DFT results

With DFT-PBEsol, we obtain for a neutral Bi vacancy in TiPd6Bi [P4/mmm] (32-atom cell, from the pure elements) a formation energy of 1.6 eV. With DFT-r2SCAN, we obtain for a neutral Nb vacancy (14-fold site) in VNb8 [No. 139] (V-rich environment, 27 atoms per supercell) a formation energy of 3.1 eV.